Simulation summary

NiAl [Pm-3m], randomly placed F atoms on Ni sites, 11.8 per 100 lattice sites, or 24% of the Ni sites | DFT (PBEsol) (remark: the lattice partly rebuilt itself on relaxing) | typical spacing from one fluorine atom to the closest other fluorine atom 2.34 Å | typical separation of F from its nearest Ni neighbour 2.69 Å | typical separation of F from its nearest Al neighbour 1.87 Å | typical spacing from one nickel atom to the closest other nickel atom 2.74 Å | typical separation of Ni from its nearest Al neighbour 2.41 Å | typical spacing from one aluminum atom to the closest other aluminum atom 2.77 Å